Calculated properties

With ωB97X-D3(BJ), we obtain for the gas-phase protolysis Co(acac)2 + CH3CH(CH3)OH → Co(CH3CH(CH3)O)(acac) + Hacac (Hacac: acetylacetone (enol), acac: acetylacetonate) a Co-O distance (new bond in the first product) of 1.78 Å, a Co-O Mayer bond order (new bond in the first product) of 0.93, a Hirshfeld charge on the Co in the first product of 0.45 e, a H-O distance (new bond in the second product) of 1.01 Å and a H-O Mayer bond order (new bond in the second product) of 0.86.